DFT results

With WC, we obtain for a sheet of ZrS2 (+1.5% uniaxial strain along a shortest lattice vector, other dimensions held) a lowest optical-branch frequency at the BZ center (negative for an imaginary mode) of 153.7 1/cm.

Calculations on CoPt2Ni (No. 119) with SevenNet-l3i5 (machine-learned potential) yield a volume per atom of 13.5 Å3/atom.

Calculations on ReNbTe4 (P-6m2) (at 4 GPa) with rev-vdW-DF2 yield a unit-cell parameter a of 3.569 Å, a unit-cell parameter c of 13.01 Å, a density of 9.135 g/cm³ and an average nearest-neighbor distance of 2.732 Å.

Calculations on w-BN (+1% isotropic strain within the (0001) plane) with r2SCAN yield a strain energy of 3.960 meV atom⁻¹ and a half-trace of the in-plane stress tensor (compression negative) of 10.53 GPa.

With PBE, we obtain for ordered Ta0.6Nb0.4C (No. 12) (-1.2% isotropic strain within the (001) plane) a density of states within about 0.2 eV of the Fermi energy of 0.330 states/eV per atom, a strain energy of 7.213 meV atom⁻¹ and a half-trace of the in-plane stress tensor (compression negative) of -8.627 GPa.

Calculations on ordered AlP0.5Sb0.5 (No. 160) (-1% isotropic strain within the (0001) plane) with PET-OMat-S (machine-learned potential) yield a lowest optical-branch frequency at the BZ center (negative for an imaginary mode) of 68.94 1/cm.

With PBEsol, we obtain for Ge5Si (P-3m1) (-2% biaxial strain in the (0001) plane) a strain energy of 10.13 meV atom⁻¹ and a half-trace of the in-plane stress tensor (compression negative) of -3.625 GPa.

Calculations on ordered WS1.5Se0.5 (No. 164) (ordered P-3m1 structure with 20% unlike-atom pairs) with GFN1-xTB (tight binding) yield a ΔE relative to the P3m1 configuration of 1.401 meV atom⁻¹.